Computed values

Formula & System & Theory & Remark & Result \\
\hline
reaction Ni(acac)* → Ni(CH3C(O)CHC(CH2)O)* + H* on Ni/Si-terminated NiSi(010) (axes b < a < c) & acac: acetylacetonate & r²SCAN+rVV10//rev-vdW-DF2 & the same calculation in rev-vdW-DF2 missed its lab check & activation barrier relative to the adsorbed reactant 0.87 eV \\
dissociation of Al(N(CH$_{3}$)$_{2}$)Cl* into AlCl* and N(CH$_{3}$)$_{2}$* on Al/Sc-terminated Al$_{3}$Sc(111) & - & r²SCAN+rVV10//rev-vdW-DF2 & the same calculation in rev-vdW-DF2 missed its lab check & activation barrier relative to the adsorbed reactant 0.74 eV \\
hydrogen transfer from adsorbed SiH$_{3}$Br to the Si-terminated TiSi(210) surface (b < c < a setting) to form adsorbed SiH$_{2}$Br & - & rev-vdW-DF2 & this method missed its lab check; it probably has a faster way to split & activation barrier relative to the adsorbed reactant 0.18 eV; transition-state level on the energy profile, with the gas-phase reactant as zero -1.43 eV \\
reaction MoCpCl* → MoCl* + (Cp)* on Mo(110) & - & RPBE//rev-vdW-DF2 & - & activation barrier relative to the adsorbed reactant 0.37 eV \\
RhI$_{2}$* → RhI* + I* on Al/Rh-terminated RhAl(110) & - & RPBE//rev-vdW-DF2 & - & activation barrier relative to the adsorbed reactant 0.53 eV \\
*CH$_{3}$N(CH$_{2}$)CH$_{3}$ → *CH$_{3}$N(CH)CH$_{3}$ + *H over Ir(111) & - & rev-vdW-DF2 & this method missed its lab check & activation barrier relative to the adsorbed reactant 0.42 eV \\
reaction Sc(CH3NC(CH3)NCH2)* → Sc* + CH3NC(CH3)NCH2* on Sc/Si-terminated ScSi(010) (axes c < a < b) & - & r²SCAN+rVV10//rev-vdW-DF2 & the same calculation in rev-vdW-DF2 missed its lab check; the program warned about an electronic state & activation barrier relative to the adsorbed reactant 1.83 eV \\
the reaction CCCCC* → CCCC* + C* on Ru/Si-terminated CsCl-type RuSi(110) & - & rev-vdW-DF2 & this method missed its lab check & activation barrier relative to the adsorbed reactant 1.74 eV \\